First-principles data

monoclinic Co3Au3Ag2 (space group Pm, No. 6) was studied in DFT (PBEsol), where its E_form equals 0.31 eV/atom.
Within DFT-LDA, rhombohedral Ti3Ag3Ir2 (space group R-3m, No. 166) (remark: doubtful: it includes the strain energy of another functional's geometry) is found to have an E_form of -0.06 eV/atom.
Within HSE06 hybrid DFT, rhombohedral Hf4Mn2Fe3Co3 (space group R-3m, No. 166) (remark: doubtful: it includes the strain energy of another functional's geometry) is found to have an E_form of 0.00 eV/atom.
Within DFT (PBEsol), tetragonal Co2FeNi3 (space group P4/mmm, No. 123) is found to have an E_form of -0.01 eV/atom.
tetragonal Ti5Rh4Pt (space group P4/mmm, No. 123) was studied in optB88-vdW (remark: doubtful: it includes the strain energy of another functional's geometry), where its E_form equals -0.78 eV/atom.
Within r2SCAN+SOC, V2PdLi (space group P4/mmm) is found to have an E_form of 0.09 eV/atom.
tetragonal Ta3Mo5 (space group P4/mmm, No. 123) was studied in r2SCAN+SOC, where its E_form equals -0.20 eV/atom.
monoclinic ordered Hf0.25Ti0.75O2 (space group C2/m, No. 12) was studied in r2SCAN meta-GGA, where its E_form equals -3.48 eV/atom.
Within MS-PBEl, trigonal YScAu2Si2 (space group P3m1, No. 156) is found to have an E_form of -0.84 eV/atom.
thiospinel NiRh2S4 was studied in MS-PBEl, where its E_form equals -0.38 eV/atom.
monoclinic C4S6 (space group P2_1/c, No. 14) was studied in r2SCAN+D3(BJ), where its E_form equals 0.20 eV/atom.
Sr2CoAuIn4 (space group Amm2) was studied in MACE-MPA-0 (machine-learned potential), where its E_form equals -0.36 eV/atom.
monoclinic TaNb3As2Bi2 (space group Cm, No. 8) was studied in DFT (PBEsol), where its E_form equals -0.20 eV/atom.
Within BEEF-vdW, rhombohedral Cd2AlIn3O8 (space group R-3m, No. 166) (remark: doubtful: it includes the strain energy of another functional's geometry) is found to have an E_form of -1.70 eV/atom.
Within r2SCAN+rVV10, monoclinic NbWMoS6 (space group Cm, No. 8) is found to have an E_form of -1.12 eV/atom.
orthorhombic SrGe2Se3 (space group Immm, No. 71) was studied in r2SCAN meta-GGA, where its E_form equals -0.81 eV/atom.
GaAlSb2 (space group Cm) was studied in LAK (remark: doubtful: it includes the strain energy of another functional's geometry), where its E_form equals -0.24 eV/atom.
monoclinic ordered Ta0.2Nb0.8Ru (space group P2/m, No. 10) was studied in DFT (PBEsol), where its E_form equals -0.26 eV/atom.
Within SevenNet-l3i5 (machine-learned potential), hexagonal CaHgPH (space group P6_3mc, No. 186) is found to have an E_form of -0.45 eV/atom.
rhombohedral NiGaPb2O6 (space group R3, No. 146) was studied in DFT (PBEsol), where its E_form equals -1.12 eV/atom.
Sc2Si3Ge (space group Pm) was studied in r2SCAN+SOC (remark: doubtful: it includes the strain energy of another functional's geometry), where its E_form equals -0.53 eV/atom.
AlBiTe (space group Cmc21) was studied in r2SCAN meta-GGA, where its E_form equals -0.15 eV/atom.
monoclinic Bi2In2Sb2S9 (space group C2/m, No. 12) was studied in PET-OMAD-S (machine-learned potential) (remark: doubtful: it includes the strain energy of another functional's geometry), where its E_form equals -0.40 eV/atom.
orthorhombic PbCu3Te2Se2 (space group Fmm2, No. 42) was studied in DFT (PBEsol), where its E_form equals -0.11 eV/atom.
Within DFT (PBEsol), rhombohedral CdSn4Se5 (space group R-3m, No. 166) is found to have an E_form of -0.45 eV/atom.
Within RPA@PBEsol, tetragonal Na2FeH4 (space group I4/mmm, No. 139) (remark: doubtful: it includes the strain energy of another functional's geometry) is found to have an E_form of -0.08 eV/atom.
La2Ni2Ag (space group Cmmm) was studied in DFT (PBEsol), where its E_form equals -0.32 eV/atom.
hexagonal Hf2ZrV3N6 (space group P-62m, No. 189) was studied in PET-OMat-S (machine-learned potential), where its E_form equals -1.22 eV/atom.
trigonal Zn3STe2 (space group P3m1, No. 156) was studied in DFT (PBEsol), where its E_form equals -0.47 eV/atom.
Within r2SCAN+SOC, monoclinic Pd2Al (space group C2/m, No. 12) is found to have an E_form of -0.77 eV/atom.
tetragonal Hf3Ru2Ni (space group I4/mmm, No. 139) (ordering with I4/mmm symmetry, 56% of pairs unlike) was studied in MACE-MPA-0 (machine-learned potential), where its E_form equals -0.66 eV/atom.
monoclinic Sn2CrTe6 (space group C2/m, No. 12) was studied in rev-vdW-DF2, where its E_form equals -0.12 eV/atom.